{"compound": "Cu5Ga6", "space_group": "Immm", "method": "r²SCAN", "CIE L*": 92, "color coordinate a*": -1, "b* coordinate in CIELAB colour space": 0.00, "chroma in the CIE L*a*b* colour space": 1}
{"compound": "La2Pd3AlSi4", "space_group": "P-4m2", "method": "r²SCAN", "reflectivity for light of wavelength 450 nm [%]": 46, "reflectivity for light of wavelength 550 nm [%]": 48, "reflectivity for light of wavelength 633 nm [%]": 47, "reflectivity for light of wavelength 650 nm [%]": 47}
{"compound": "La2PdPtP2", "space_group": "P-6m2", "method": "r²SCAN", "volume [Å3/atom]": 21}
{"compound": "Sc12C5O", "space_group": "C2/m", "method": "r²SCAN", "principal EFG component V_zz at the O site [×10²¹ V/m²]": 0.19, "asymmetry parameter η of the O EFG tensor": 0.01, "magnitude of the O quadrupole coupling constant [MHz]": 0.115, "position of the highest-frequency peak in the oxygen NQR spectrum [MHz]": 0.035}